Simulation summary

formula  symmetry  functional  remark  result
MgZrZnSn  Pmmm  HSE06  -  computed band gap 0.00 eV
Pb2Hg2Zn3Te7  R3m  r2SCAN  without LO-TO splitting  ω_max(Γ) 169 cm-1
NbRhCu4  F-43m  HSE12  -  computed band gap 0.00 eV
LiAgS  F-43m  LDA  doubtful: the gap is so narrow that the bands may be inverted  conduction-band effective mass 0.05 m₀